Calculated properties

* HfPd5Zn [P4/mmm, No. 123], neutral palladium self-interstitial, 28-atom supercell, elemental reference states: PBEsol formation energy -0.10 eV
* Y3NbRu4 [P4/mmm, No. 123], neutral ruthenium-site vacancy (9-fold site), 32-atom supercell, elemental reference states: BEEF-vdW (remark: doubtful: it includes the strain energy of another functional's geometry) formation energy 1.90 eV
* HfZrSe2Te2 [P3m1, No. 156], neutral tellurium-on-selenium antisite defect (site 2 of 4), 48-atom supercell, elemental reference states: rVV10 formation energy 0.77 eV
* W3Se2Te4 [P-6m2], neutral Te vacancy (site 1 of 2), 36-atom cell, from the pure elements: HSE06 (remark: doubtful: it includes the strain energy of another functional's geometry) formation energy 2.55 eV